Calculated properties

Task: estimate the r²SCAN result for cubic double perovskite Ba2BiTaO6 (under an applied pressure of 2.5 GPa).
Answer: hole mass (harmonic mean over directions) 0.353 m_e

Task: estimate the r²SCAN result for Al4GaAs5 (space group I-4).
Answer: volume 22.8 Å³/atom

Task: estimate the PET-MAD-S 1.6 (machine-learned potential) result for tetragonal Ba2TlSbO6 (space group P4/mmm, no. 123) (P4/mmm ordered phase, 33% dissimilar pairs).
Answer: volume 15.2 Å³/atom

Task: estimate the r²SCAN result for tetragonal In4AsPSb2 (space group I-4, no. 82) (+0.75% shear, axes [001] and [110]).
Answer: computed band gap 0.19 eV

Task: estimate the optB86b-vdW result for tetragonal Ni12InSi3 (space group P4/mmm, no. 123).
Answer: density of states within about 0.4 eV of the Fermi level 0.827 states/eV per atom

Task: estimate the GGA-PBEsol result for monoclinic Na2AuGaF6 (space group C2/m, no. 12) ((100) plane strained biaxially by -1%) (remark: doubtful).
Answer: hole mass (harmonic mean over directions) 4.643 m_e

Task: estimate the PBEsol+DMFT result for rhombohedral Zn2SbTi3O8 (space group R-3m, no. 166).
Answer: largest lasting moment of a d shell in the paramagnet 0.330 μB, largest instantaneous moment of a d shell 1.341 μB and mass enhancement of the quasiparticles 1.595

Q: What does MACE-MPA-0+D3(BJ) (machine-learned potential) give for rhombohedral KFeO3 (space group R-3, no. 148)?
A: The lowest optical phonon at the zone centre (negative if imaginary) is 118.3 cm⁻¹.

Task: estimate the HSE result for cubic AgBC4N4 (space group P-43m, no. 215) (uniaxially strained by -0.8% along [001]).
Answer: mean electron effective mass 2.37 m_e

Task: estimate the r2SCANh result for C6H6N2O4S (space group Cc).
Answer: computed band gap 3.74 eV

Q: What does DSH give for triclinic Cd2NiC10N4O8H14Cl4 (space group P-1, no. 2) (remark: doubtful: the run may have ended in a false, metastable or unconverged electronic or spin state)?
A: The net magnetic moment is 0.00 μB/atom.

Task: estimate the r²SCAN result for Cr13CoIr2 (space group P4/mmm) (remark: doubtful).
Answer: elastic constant C13 86.55 GPa, elastic constant C33 262.3 GPa, elastic constant C44 125.6 GPa, largest spin moment on one atom 2.688 μB, Poisson's ratio (Hill average) 0.198 and longitudinal speed of sound in a polycrystal 5.713 km/s

Task: estimate the HSE06+D3(BJ) result for triclinic C12H12Cl4N2Pd (space group P-1, no. 2).
Answer: computed smallest direct gap 2.422 eV

Q: What does PET-OMat-S (machine-learned potential) give for orthorhombic CaPbSn4 (space group Immm, no. 71) (remark: without LO-TO splitting)?
A: The highest zone-center phonon frequency is 169 cm-1.

Task: estimate the GGA-PBEsol result for orthorhombic Sn2CdS3 (space group Cmmm, no. 65) (Amm2 site ordering).
Answer: formation energy -0.48 eV/atom

Task: estimate the TM result for orthorhombic MgFePdPt (space group Pmma, no. 51) (Pmma ordered phase, 75% dissimilar pairs).
Answer: density of states within about 0.4 eV of the Fermi level 0.587 states/eV per atom, spin polarisation near the Fermi level -56.85 % and largest spin moment on one atom 3.139 μB